DFT results

Calculations on tetragonal HfO2:Ga,V (P42/nmc, 9.38% Ga and 9.38% V relative to all cations) (stress-free, one quasi-random Hf26Ga3V3O64 cell) with r2SCAN+rVV10 (remark: not checked against measurements; the tetragonal cell is distorted, and is tetragonal only on average) yield a mean high-frequency relative permittivity of 4.89.
With r2SCAN-D4/SMD//B3LYP-D4, we obtain for the aqueous cleavage of the Si-B bond of SiH2(OH)-BH3⁻ (a cluster model of boron-doped silicon) by acid hydrolysis with H3O⁺ (3 further explicit waters, etchant at 1 mol/L, direct path with no adduct) (remark: this method missed its lab check; probably too high, as the hydronium must stay beside the bond) a Gibbs energy change ΔG for forming the prereaction complex from the separated reactants at 25 °C of 11.0 kJ/mol, a relative Gibbs free energy of transition state 1 (H transfer, 25 °C, separated reactants = 0) of 59.5 kJ/mol, a ΔG (separated reactants → intermediate, bond uncleaved, T = 25 °C) of -1.2 kJ/mol, a free energy of the second transition state with respect to the isolated reactants, Si–O bond making and Si–B bond breaking, 25 °C of 13.9 kJ/mol and a ΔG of the product complex vs. separated reactants (25 °C) of -68.5 kJ/mol.
With RPBE, we obtain for Cu substituting for Al at the coincidence interface of Al3Sc(111) with N-terminated wurtzite AlN(000-1) (one solute atom per 1.16 nm², matched at 4:13 surface cells, rotated by 13.9°, AlN strained by 3.2% and 3.2%) (remark: the same calculation in r2SCAN missed its lab check; an idealized interface, with no sites tried inside the AlN; the conductor would break within itself first; the fracture surfaces are metastable) a Rice-Wang change in work of separation per solute atom, solute on the Al3Sc fracture surface (negative if embrittling) of 0.00 eV.
With HSE06, we obtain for Si-site Hf complexed with O-site F (Hf_Si–F_O) in alpha-quartz SiO2 (space group P3_221, No. 154) (in its lowest form at each charge) (remark: not checked against measurements) a defect level E(+1/-1) − Ev, hydrostatic strain with ΔV/V₀ = -1.5% of 5.157 eV, a defect level E(+1/-1) − Ev, hydrostatic strain with ΔV/V₀ = +1.5% of 5.083 eV, an ε(+1/-1) − E_VBM at -2% biaxial (001) strain of 5.219 eV, an ε(+1/-1) − E_VBM at +2% biaxial (001) strain of 5.003 eV, a defect level E(+1/-1) − Ev in the most stable orientation, uniaxially stressed along [100] to -1% strain of 5.145 eV and a defect level E(+1/-1) − Ev in the most stable orientation, uniaxially stressed along [100] to +1% strain of 5.086 eV.
Calculations on Si2H6 adsorbed on Si-terminated CoSi2(111) precovered with 3.4 (EtCp) per nm² (1.49 nm² cell) with rev-vdW-DF2 (remark: this method missed its lab check on clean surfaces; the layer has a lower arrangement that the search missed; the clean surface's cell may differ in width) yield a change in adsorbate binding energy from the clean surface (positive = weakened, negative = strengthened) of -0.02 eV.
With harmonic transition-state theory on rev-vdW-DF2, we obtain for CH4* dissociation to CH3* and H* on the Al/Co-terminated CoAl(110) surface at a preadsorbed Al(CH3) coverage of 6.6 nm⁻² (0.91 nm² cell) (remark: this method missed its lab check on clean surfaces' barriers; the layer rearranges into a higher form than its reference, and a lower one may exist; the barrier may be too high, as the path starts above the reactants' lowest state) a 300 °C reverse rate constant per site at unit coverages, log10(k/s⁻¹) of 7.8.
Calculations on the aqueous-phase reaction of F⁻ with SiH2(SiH3)-SiH3 (Si cluster model) that breaks the Si-Si bond (no further explicit waters, etchant at 1 mol/L, associative path) with PBE0-D3(BJ)/SMD//B3LYP-D4 (remark: this method missed its lab check; rough, as its top isn't a saddle; with so few waters the barrier may be far off) yield a largest free energy barrier at 25 °C measured from the reactants or any preceding minimum of 62.0 kJ/mol and a per-bond log10 TST rate (rate in s⁻¹) for 1 M etchant at T = 25 °C of 1.9.
With rev-vdW-DF2//r2SCAN+rVV10, we obtain for the etch step (*Si)2(*SiBr)SiBr + H2O(g) → (*Si)2SiBr(OH) + *SiHBr (H2O breaking the Si-Si dimer bond) on dimerized Si(100)-(2×1) with one terminal Si-Br bond per dimer atom (1.18 nm² cell) (remark: not checked against measurements) a reactant adsorption energy (negative if bound) of -0.27 eV.
With PBEsol on HSE06 geometries, we obtain for a Si antisite on the C site complexed with C-site O (Si_C–O_C) in 4H-SiC (space group P6_3mc, No. 186) (4H polytype, charge +1, spin 1/2, on the hexagonal site of C and the quasi-cubic site of C, about Cs symmetry, nucleus: Si with 4 C at 1.88 to 1.89 Å, 2.94 Å from the atom with the most spin) (remark: this charge is never the stable one) a Voronoi spin population of the atom of 0.028 electrons.
Calculations on the ligand exchange V(N(CH3)2)4(g) + SiH2Cl2(g) → V(N(CH3)2)3Cl(g) + SiH2ClN(CH3)2(g) with ωB97X-D3(BJ) yield an entropy of reaction at 298 K and 1 bar of 29.1 J/(mol K) and a ZPE contribution to the enthalpy of reaction of 3.6 kJ/mol.
With HSE06-D3(BJ)//r2SCAN+rVV10, we obtain for the reaction Sr(NH2)* + F* + NH3(g) → Sr(NH2)2* + HF(g) at a top Sr atom (originally bonded to 7 F) on SrF2(111) surface (1.29 nm² cell) (remark: not checked against measurements) a reaction energy of the ligand's uptake of 1.91 eV.
Calculations on the reaction Si-H* + SiH3(NiPr2) → Si-SiH3* + HNiPr2 (ligand exchange on a hydrogen-ended surface) on H-terminated Si0.5Ge0.5(100)-(2×1) with one H per dimer atom (1.22 nm² cell) with rev-vdW-DF2//r2SCAN+rVV10 (remark: not checked against measurements; a higher saddle may lie on the way; one random arrangement of the alloy; the by-product is still bonded) yield a reverse barrier from the adsorbed products of 0.41 eV.
Calculations on RuOF4* dissociation to RuF4* + O* on Si/Ru(0001) with 11.8 Si atoms/nm² (1.02 nm² cell) with r2SCAN+rVV10//rev-vdW-DF2 (remark: the same calculation in rev-vdW-DF2 missed its lab check on clean surfaces' barriers; the surface itself rearranges; an adsorbed state may be short-lived; it may split as it lands; the layer has a lower arrangement that the search missed; no saddle was found on the path; further bonds break past the saddle) yield a forward barrier on the proposed reaction coordinate, measured from the adsorbed reactant of 0.00 eV.
Calculations on the transition state in the aqueous cleavage of the Si-Ge bond of SiH(GeH3)2-GeH3 (a cluster model of SiGe) by HF with H3O⁺ (3 further explicit waters, etchant at 1 mol/L, its parts already together, direct path with no adduct; at this point: Si-F forms, Si-Ge breaks and 3 H transfers) with ωB97M-V/SMD//B3LYP-D4 yield a Wiberg index of the scissile Si–Ge bond to the leaving group of 0.16, a q_IAO(central Si) of 0.71 e, an IAO charge on the leaving Ge of -0.27 e and a Wiberg bond index of the forming Si–F bond of 0.52.
Calculations on an antiparallel GaSe-type InS/ZrSe2 heterobilayer (InS on top) in AbC/AccA stacking (sites lettered from the bottom, anions in capitals, strained to a common lattice) with rev-vdW-DF2 (remark: not checked against measurements) yield a potential step (top vacuum minus bottom vacuum) of -27.7 mV, an interlayer shear mode of rigid layers of 14.9 cm^-1 and a LB mode frequency (rigid-layer approximation) of 30.2 cm^-1.
Calculations on Al(N(CH3)2)2I adsorbed on Al/Cu-terminated η2-CuAl(001) (axes b < c < a) with r2SCAN+rVV10//rev-vdW-DF2 (remark: the same calculation in rev-vdW-DF2 missed its lab check on binding energies) yield a harmonic Gibbs free energy of adsorption at 10 Pa and 200 °C of -1.75 eV, a harmonic Gibbs free energy of adsorption at 10 Pa and 300 °C of -1.42 eV and a harmonic Gibbs free energy of adsorption at 10 Pa and 400 °C of -1.09 eV.